Calculated properties

Ir(100): cyclo[C(CH3)CH2CH2CH2CH2]* → cyclo[C(CH3)CH2CH2CH2CH]* + H* by rev-vdW-DF2 -> transition-state C–H bond length for the bond being broken 1.46 angstrom, imaginary frequency of the transition state (magnitude, rigid slab) 794 cm^-1, total net Bader charge of the adsorbed species in the TS geometry 0.02 e, change in forward activation energy on including zero-point energy -0.09 eV
the reaction Rh(cod)(Cp)* → Rh(cyclo[CH2CH2CHCHCH2CHCHCH])(Cp)* + H* on Rh(211) precovered with 7.9 NH per nm², 1.78 nm² cell, cod: 1,5-cyclooctadiene by rev-vdW-DF2 -> transition-state C–H bond length for the bond being broken 1.64 angstrom, imaginary frequency of the transition state (magnitude, rigid slab) 788 cm^-1, total net Bader charge of the adsorbed species in the TS geometry -0.06 e, change in forward activation energy on including zero-point energy -0.14 eV
reaction Ru(acac)2(CO)2* → Ru(CH3C(O)CHC(CH2)O)(acac)(CO)2* + H* on Ru(0001) precovered with 5.0 O per nm², 1.59 nm² cell, acac: acetylacetonate by rev-vdW-DF2 -> transition-state C–H bond length for the bond being broken 1.45 angstrom, imaginary frequency of the transition state (magnitude, rigid slab) 813 cm^-1, total net Bader charge of the adsorbed species in the TS geometry -0.71 e, change in forward activation energy on including zero-point energy -0.11 eV
CCHCH2CHCCH2CH2CO* + O* → CCHCH2CHCCHCH2CO* + OH* on Pt(111) by rev-vdW-DF2 -> transition-state C–H bond length for the bond being broken 1.47 angstrom, forming H-O bond distance at the TS 1.23 angstrom, imaginary frequency of the transition state (magnitude, rigid slab) 1509 cm^-1, total net Bader charge of the adsorbed species in the TS geometry -0.75 e, change in forward activation energy on including zero-point energy -0.18 eV
conversion of the ring species cyclo[CH2CH2CH2CHCH]* to cyclo[CH2CH2CHCHCH]* with release of H* onto Si/Ti-terminated Ti5Si3(0001) by rev-vdW-DF2 (remark: the program warned about an electronic state) -> transition-state C–H bond length for the bond being broken 1.80 angstrom, imaginary frequency of the transition state (magnitude, rigid slab) 738 cm^-1, total net Bader charge of the adsorbed species in the TS geometry -1.09 e, change in forward activation energy on including zero-point energy -0.15 eV
the reaction Ru(chd)(CO)3* → Ru(cyclo[CH2CHCHCHCHCH])(CO)3* + H* on Al-terminated RuAl(100) precovered with 1.2 chd per nm², 1.61 nm² cell, chd: 1,3-cyclohexadiene by rev-vdW-DF2 -> transition-state C–H bond length for the bond being broken 1.80 angstrom, imaginary frequency of the transition state (magnitude, rigid slab) 315 cm^-1, total net Bader charge of the adsorbed species in the TS geometry -2.64 e, change in forward activation energy on including zero-point energy -0.22 eV
reaction Cu(Me-amd)* → Cu(CH3NC(CH2)NCH3)* + H* on Al/Cu-terminated θ-CuAl2(101), Me-amd: N,N'-dimethylacetamidinate by rev-vdW-DF2 -> transition-state C–H bond length for the bond being broken 1.75 angstrom, imaginary frequency of the transition state (magnitude, rigid slab) 795 cm^-1, total net Bader charge of the adsorbed species in the TS geometry -2.48 e, change in forward activation energy on including zero-point energy -0.19 eV
*CH3CCH3 → *CH3CCH2 + *H on NiAl(100) (Al-terminated) by rev-vdW-DF2 -> transition-state C–H bond length for the bond being broken 1.77 angstrom, imaginary frequency of the transition state (magnitude, rigid slab) 684 cm^-1, total net Bader charge of the adsorbed species in the TS geometry -1.58 e, change in forward activation energy on including zero-point energy -0.16 eV
reaction Sc(Me-amd)Cp2* → Sc(CH3NC(CH3)NCH2)Cp2* + H* on Sc/Si-terminated ScSi(010) (axes c < a < b), Me-amd: N,N'-dimethylacetamidinate by rev-vdW-DF2 (remark: further bonds break past the saddle) -> transition-state C–H bond length for the bond being broken 1.71 angstrom, imaginary frequency of the transition state (magnitude, rigid slab) 973 cm^-1, total net Bader charge of the adsorbed species in the TS geometry -1.53 e, change in forward activation energy on including zero-point energy -0.19 eV